Computed values

Sb2S3 (P-3m1) by PBEsol on HSE06 bands+SOC => one-third of the trace of the electron mobility tensor at 300 K 128.3 cm² V⁻¹ s⁻¹, electron mobility perpendicular to the c axis at 300 K 184.2 cm² V⁻¹ s⁻¹, μn (∥ c, T = 300 K) 16.60 cm² V⁻¹ s⁻¹, hole mobility μh at 300 K (averaged over directions) 48.87 cm² V⁻¹ s⁻¹, μh (⊥ c, 300 K) 48.26 cm² V⁻¹ s⁻¹, out-of-plane (c-axis) hole mobility at 300 K 50.11 cm² V⁻¹ s⁻¹; vs measured: Sb2S3 (orthorhombic, Pnma): electron mobility 15 cm²/(V s), hole mobility 45 cm²/(V s)
ZrSSe (P3m1) by PBEsol on HSE06 bands+SOC => one-third of the trace of the electron mobility tensor at 300 K 30.55 cm² V⁻¹ s⁻¹, electron mobility perpendicular to the c axis at 300 K 38.11 cm² V⁻¹ s⁻¹, μn (∥ c, T = 300 K) 15.44 cm² V⁻¹ s⁻¹, hole mobility μh at 300 K (averaged over directions) 68.97 cm² V⁻¹ s⁻¹, μh (⊥ c, 300 K) 89.12 cm² V⁻¹ s⁻¹, out-of-plane (c-axis) hole mobility at 300 K 28.68 cm² V⁻¹ s⁻¹
CdZnTe2 (R3m), +2.25% shear strain between [1-100] and [0001] by PBEsol on HSE06 bands+SOC => one-third of the trace of the electron mobility tensor at 300 K 1048 cm² V⁻¹ s⁻¹, hole mobility μh at 300 K (averaged over directions) 137.9 cm² V⁻¹ s⁻¹
NaLi2P (R3m) by PBEsol on HSE06 bands+SOC => one-third of the trace of the electron mobility tensor at 300 K 175.2 cm² V⁻¹ s⁻¹, electron mobility perpendicular to the c axis at 300 K 141.0 cm² V⁻¹ s⁻¹, μn (∥ c, T = 300 K) 243.6 cm² V⁻¹ s⁻¹, hole mobility μh at 300 K (averaged over directions) 19.08 cm² V⁻¹ s⁻¹, μh (⊥ c, 300 K) 28.50 cm² V⁻¹ s⁻¹, out-of-plane (c-axis) hole mobility at 300 K 0.236 cm² V⁻¹ s⁻¹
CsKLi2Te2 (P4mm) by PBEsol on HSE06 bands+SOC => one-third of the trace of the electron mobility tensor at 300 K 82.73 cm² V⁻¹ s⁻¹, electron mobility perpendicular to the c axis at 300 K 86.51 cm² V⁻¹ s⁻¹, μn (∥ c, T = 300 K) 75.18 cm² V⁻¹ s⁻¹
InGa2P2As (I-4m2), +1.2% biaxial strain in the (001) plane by PBEsol on HSE06 bands+SOC => one-third of the trace of the electron mobility tensor at 300 K 3549 cm² V⁻¹ s⁻¹, directionally averaged electron mobility in the plane of the applied strain at T = 300 K 3671 cm² V⁻¹ s⁻¹, out-of-plane electron mobility at 300 K under in-plane strain 3305 cm² V⁻¹ s⁻¹, hole mobility μh at 300 K (averaged over directions) 226.9 cm² V⁻¹ s⁻¹, average hole mobility in the strained plane at 300 K 226.6 cm² V⁻¹ s⁻¹, hole mobility μ⊥ at 300 K (perpendicular to the strain plane) 227.5 cm² V⁻¹ s⁻¹
CdZn2SeTe2 (P3m1) by PBEsol on HSE06 bands+SOC => one-third of the trace of the electron mobility tensor at 300 K 660.8 cm² V⁻¹ s⁻¹, electron mobility perpendicular to the c axis at 300 K 626.3 cm² V⁻¹ s⁻¹, μn (∥ c, T = 300 K) 730.0 cm² V⁻¹ s⁻¹, hole mobility μh at 300 K (averaged over directions) 102.6 cm² V⁻¹ s⁻¹, μh (⊥ c, 300 K) 148.0 cm² V⁻¹ s⁻¹, out-of-plane (c-axis) hole mobility at 300 K 11.81 cm² V⁻¹ s⁻¹
LiZnP (F-43m), -2% biaxial strain in the (111) plane by PBEsol on HSE06 bands+SOC => one-third of the trace of the electron mobility tensor at 300 K 262.9 cm² V⁻¹ s⁻¹, directionally averaged electron mobility in the plane of the applied strain at T = 300 K 264.1 cm² V⁻¹ s⁻¹, out-of-plane electron mobility at 300 K under in-plane strain 260.4 cm² V⁻¹ s⁻¹, hole mobility μh at 300 K (averaged over directions) 182.1 cm² V⁻¹ s⁻¹, average hole mobility in the strained plane at 300 K 231.4 cm² V⁻¹ s⁻¹, hole mobility μ⊥ at 300 K (perpendicular to the strain plane) 83.64 cm² V⁻¹ s⁻¹; vs measured: unstrained LiZnP (F-43m): electron mobility 5.7 cm²/(V s), hole mobility 25 cm²/(V s)
ordered Ge0.25Si0.75 (P-4m2), [100]–[001] shear strain: +3% by PBEsol on HSE06 bands+SOC (remark: doubtful) => one-third of the trace of the electron mobility tensor at 300 K 1673 cm² V⁻¹ s⁻¹, hole mobility μh at 300 K (averaged over directions) 2203 cm² V⁻¹ s⁻¹
MgZnSe2 (R3m), -3.6% biaxial strain in the (0001) plane by PBEsol on HSE06 bands+SOC (remark: doubtful) => one-third of the trace of the electron mobility tensor at 300 K 517.6 cm² V⁻¹ s⁻¹, directionally averaged electron mobility in the plane of the applied strain at T = 300 K 510.9 cm² V⁻¹ s⁻¹, out-of-plane electron mobility at 300 K under in-plane strain 531.0 cm² V⁻¹ s⁻¹, hole mobility μh at 300 K (averaged over directions) 63.51 cm² V⁻¹ s⁻¹, average hole mobility in the strained plane at 300 K 86.66 cm² V⁻¹ s⁻¹, hole mobility μ⊥ at 300 K (perpendicular to the strain plane) 17.21 cm² V⁻¹ s⁻¹
SrCaAuAs (F-43m) by PBEsol on HSE06 bands+SOC => one-third of the trace of the electron mobility tensor at 300 K 317.7 cm² V⁻¹ s⁻¹, hole mobility μh at 300 K (averaged over directions) 501.7 cm² V⁻¹ s⁻¹
half-Heusler HfPtGe, +1.6% biaxial strain parallel to (111) by PBEsol on HSE06 bands+SOC => one-third of the trace of the electron mobility tensor at 300 K 60.45 cm² V⁻¹ s⁻¹, directionally averaged electron mobility in the plane of the applied strain at T = 300 K 64.78 cm² V⁻¹ s⁻¹, out-of-plane electron mobility at 300 K under in-plane strain 51.77 cm² V⁻¹ s⁻¹, hole mobility μh at 300 K (averaged over directions) 349.7 cm² V⁻¹ s⁻¹, average hole mobility in the strained plane at 300 K 220.6 cm² V⁻¹ s⁻¹, hole mobility μ⊥ at 300 K (perpendicular to the strain plane) 608.0 cm² V⁻¹ s⁻¹
CaZrN2 (R-3m), +0.5% biaxial strain in the (0001) plane by PBEsol on HSE06 bands+SOC => one-third of the trace of the electron mobility tensor at 300 K 294.5 cm² V⁻¹ s⁻¹, directionally averaged electron mobility in the plane of the applied strain at T = 300 K 300.8 cm² V⁻¹ s⁻¹, out-of-plane electron mobility at 300 K under in-plane strain 281.9 cm² V⁻¹ s⁻¹, hole mobility μh at 300 K (averaged over directions) 151.7 cm² V⁻¹ s⁻¹, average hole mobility in the strained plane at 300 K 181.7 cm² V⁻¹ s⁻¹, hole mobility μ⊥ at 300 K (perpendicular to the strain plane) 91.71 cm² V⁻¹ s⁻¹
ordered Mg0.75Zn0.25O (C2/m) by PBEsol on HSE06 bands+SOC => one-third of the trace of the electron mobility tensor at 300 K 235.2 cm² V⁻¹ s⁻¹, directionally averaged electron mobility in the plane of the applied strain at T = 300 K 240.4 cm² V⁻¹ s⁻¹, out-of-plane electron mobility at 300 K under in-plane strain 224.8 cm² V⁻¹ s⁻¹
WSSe (R3m), pressurized to 6 GPa by PBEsol on HSE06 bands+SOC => one-third of the trace of the electron mobility tensor at 300 K 983.9 cm² V⁻¹ s⁻¹, electron mobility perpendicular to the c axis at 300 K 866.4 cm² V⁻¹ s⁻¹, μn (∥ c, T = 300 K) 1219 cm² V⁻¹ s⁻¹, hole mobility μh at 300 K (averaged over directions) 742.5 cm² V⁻¹ s⁻¹, μh (⊥ c, 300 K) 939.3 cm² V⁻¹ s⁻¹, out-of-plane (c-axis) hole mobility at 300 K 348.8 cm² V⁻¹ s⁻¹
ordered Ge0.75Si0.25 (P-4m2) by PBEsol on HSE06 bands+SOC (remark: doubtful) => one-third of the trace of the electron mobility tensor at 300 K 15790 cm² V⁻¹ s⁻¹, μn (∥ c, T = 300 K) 18380 cm² V⁻¹ s⁻¹, hole mobility μh at 300 K (averaged over directions) 1681 cm² V⁻¹ s⁻¹, μh (⊥ c, 300 K) 1655 cm² V⁻¹ s⁻¹, out-of-plane (c-axis) hole mobility at 300 K 1733 cm² V⁻¹ s⁻¹; vs measured: Ge0.75Si0.25 (alloy, Fd-3m): electron mobility 370 cm²/(V s) (2.9e+16 carriers per cm³)